Computed values

| Compound | Space group | System | Theory | Result |
|---|---|---|---|---|
| monoclinic TiNbO3N | P21, no. 4 | - | r²SCAN | B0 232 GPa |
| rhombohedral SiSF8 | R3, no. 146 | - | r2SCAN+rVV10 | volume 14.2 A^3/atom |
| rhombohedral Pb3As2 | R-3m, no. 166 | - | vdW-DF3-opt2 | calculated band gap Eg 0.00 eV |
| tetragonal Hf2SnGeO8 | I-42m, no. 121 | - | r²SCAN | ΔEf -2.75 eV atom⁻¹ |
| monoclinic ZrV3O8 | Pc, no. 7 | temperature: 300, mass of: Zr, mass: 178.5 | Boltzmann equation in r2SCAN+U, with Zr's mass set to 178.5 | mean phonon Γ/ω at room temperature (r2SCAN+U BTE, atomic mass of one species altered) 1.85 %; coherence fraction κC/κL at room temperature (r2SCAN+U, BTE, one element's mass changed) 14.23 %; τ_4ph⁻¹/τ_tot⁻¹ of heat-carrying modes (300 K, BTE, r²SCAN+U, modified mass for one element) 4.2 %; κ-weighted median phonon MFP at room temperature with mass substitution on one element (Boltzmann transport, r2SCAN with Hubbard U) 37.6 nm |
| monoclinic AsS2 | P21, no. 4 | - | r2SCAN+rVV10 | ΔEf -0.12 eV atom⁻¹ |
| rhombohedral Ca7ScAs2 | R-3m, no. 166 | - | r²SCAN | volume 36.7 A^3/atom |
| tetragonal bismuth copper selenium oxide (BiCuOSe) | P4/nmm, no. 129 | - | r2SCAN+rVV10 | ΔEf -0.77 eV atom⁻¹ |
| tetragonal lead metatantalate (PbTa2O6) | P4/mmm, no. 123 | - | G0W0 from r2SCAN | n-type Fermi surface complexity factor Nv*K* from G0W0 2.7; G0W0 electron effective mass along the lightest direction 0.32 m0; largest principal electron effective mass (G₀W₀) 14.7 m0; assured Nv*K* for electrons from one-shot GW 2.7; assured G0W0 electron DOS effective mass 0.92 m0 |
| Hf2CN | P4/mmm | - | r²SCAN | volume 12.0 A^3/atom |
| orthorhombic LaBe2B2O6F | Pmn21, no. 31 | - | r2SCAN+rVV10 | calculated band gap Eg 5.06 eV |
| cubic Y4AsTe3 | Pm-3m, no. 221 | - | r2SCAN, from the optical spectrum | free-carrier plasma energy 5.29 eV |